DFT results

When Nb4VIr5 in P4/mmm is calculated with rev-vdW-DF2 (remark: doubtful: it includes the strain energy of another functional's geometry), the energy of formation is -0.51 eV per atom.